Calculations on tris(tert-butoxy)(hydroxy)silane adsorbed on amorphous SiO2 with 4.1 OH/nm² (1.45 nm² of surface per supercell) with transition-state theory on rev-vdW-DF2//r2SCAN+rVV10 (remark: not checked against measurements; one patch of a glass that a learned potential made; the slab has a lower form) yield an Arrhenius Ea for molecular desorption at 250 °C of 1.35 eV, a common logarithm of k_des in s⁻¹ for the molecularly adsorbed species leaving intact at 150 °C of 3.6, a common logarithm of k_des in s⁻¹ for the molecularly adsorbed species leaving intact at 250 °C of 6.7, a common logarithm of k_des in s⁻¹ for the molecularly adsorbed species leaving intact at 350 °C of 8.8 and a common logarithm of k_des in s⁻¹ for the molecularly adsorbed species leaving intact at 450 °C of 10.3.

Calculations on tricarbonyl(trimethylenemethane)ruthenium adsorbed on a full inhibitor layer of hexafluoroacetylacetone (enol) (bound by Hhfac + NH2* → C5HO2F6* + NH3; 1.7 per nm²), less one molecule per cell, on a-Si3N4 surface bearing 4.3 NH2 groups and 4.3 NH groups per nm² (1.16 nm² of surface per supercell) with transition-state theory on ωB97M-V//r2SCAN+rVV10 (remark: not checked against measurements; one patch of a glass that a learned potential made; the slab has a lower form; with estimated vibrations) yield an Arrhenius Ea for molecular desorption at 250 °C of 0.72 eV, a common logarithm of k_des in s⁻¹ for the molecularly adsorbed species leaving intact at 150 °C of 9.0, a common logarithm of k_des in s⁻¹ for the molecularly adsorbed species leaving intact at 250 °C of 10.6 and a common logarithm of k_des in s⁻¹ for the molecularly adsorbed species leaving intact at 350 °C of 11.7.